Simulation summary

Calculations on gaseous W(NtBu)2(NMe2) (name: bis(tert-butylimido)(dimethylamido)tungsten) with ωB97X-D3(BJ) yield a shortest W-N distance (center to ligand) of 1.758 Å, a longest W-N distance (center to ligand) of 1.959 Å, a smallest N-W-N angle of 117 degrees and a largest N-W-N angle of 118 degrees.